Simulation summary

formula  space group  method  lattice constant a [Å]  lattice constant c [Å]  density [g/cm³]  mean distance to the nearest neighbour [Å]
ScHfIr2  P4/mmm  GGA-PBEsol  3.105  6.924  15.12  2.791